DFT results

We ran DFT-r2SCAN on monoclinic AgTi6S12 (C2/m) and found that its C46 is -17.3 GPa.

When tetragonal Ba2Zn3Sb2O2 (I4/mmm) is calculated with DFT-r2SCAN, the number of electrons in occupied 5p states per Ba atom is 5.9, the occupied Ba 5p band center relative to the Fermi level is -13.18 eV, the number of electrons in occupied 3d states per Zn atom is 10, the occupied Zn 3d band center relative to the Fermi level is -7.60 eV, the number of electrons in occupied 5s states per Sb atom is 1.8 and the occupied Sb 5s band center relative to the Fermi level is -9.47 eV.